First-principles data

| compound | space group | case | functional | result |
|---|---|---|---|---|
| K3Cu3As2 | R-3m | - | AFQMC on cohesion (against r²SCAN+rVV10) | cohesive energy correction ΔE_coh from AFQMC -0.26 eV per atom |
| ZrTa2B6 (30-32) surface | P6/mmm, No. 191 | - | DFT-r2SCAN | work function 4.0 eV |
| CoNb4S8 (0001) surface | P63/mmc, No. 194 | - | r²SCAN+rVV10 | work function 5.0 eV |
| Fe7Ge4 | Cmcm, No. 63 | - | DFT-r2SCAN | ρ 7.98 g/cm3; ΔE vs. competing phases 92 meV/atom; cohesive energy (E_coh) 4.35 eV per atom; total density of states (TDOS) at EF 0.54 per eV per atom |
| WC-type ZrSe | P-6m2 | (21-30) surface | DFT-r2SCAN | E_surf 1.6 J m-2 |
| BaAl4Se7 | Pc, No. 7 | - | DD-r²SCANH with spin-orbit coupling | calculated VBM–CBM gap 4.1 eV |
| LaNi4Ga (11-21) surface | P-6m2, No. 187 | spin-unpolarized | DFT-r2SCAN | E_surf 1.6 J m-2 |
| V5Co | Cmmm | (010) surface | DFT-r2SCAN | E_surf 2.6 J m-2 |
| hP12-WB2 | P63/mmc | - | DFT-r2SCAN | formation energy from the elements -0.3 eV per atom |
| GdCrB4 (110) surface | Pbam, No. 55 | - | r²SCAN+rVV10 | E_surf 3.1 J m-2 |
| La2ZnSb4 (111) surface | P-4m2, No. 115 | - | r²SCAN+rVV10 | E_surf 0.8 J m-2 |
| CsCO2N4 | P-1, No. 2 | - | DFT-r2SCAN | modulus of elasticity in shear 8 GPa; elastic modulus 21 GPa |